InGaZnO4 in a low-density amorphous state at 5.53 g/cm³, Zn atom (bonded to 4 O at 1.90 to 2.10 Å), defect-free, quenched sample 8 / LAK on r2SCAN geometries (remark: such values missed their lab check; a learned potential made the glass) / ⁶⁷Zn quadrupole coupling constant (C_Q): 25.3 MHz